Simulation summary

DFT (r2SCAN) run on Rh4Sn3As (Pm) finished: elastic tensor component C44 = 56.0 GPa, elastic tensor component C55 = 73.2 GPa, elastic tensor component C66 = 91.6 GPa, elastic tensor component C15 = -7.2 GPa, elastic tensor component C25 = -1.2 GPa, elastic tensor component C35 = 3.4 GPa
DFT (r2SCAN) run on Ir5Ru (P4/mmm) finished: average Bader volume of Ru = 12.7 Å3, average Bader volume of Ir = 14.3 Å3